monoclinic Ag5Ga4Sn (space group C2/m) by r²SCAN → R(450 nm) 82 %, R(550 nm) 84 %, R(633 nm) 85 %, R(650 nm) 85 %
CaIr4Si2 (space group P42/mnm) by r²SCAN → R(450 nm) 54 %, R(550 nm) 50 %, R(633 nm) 51 %, R(650 nm) 51 %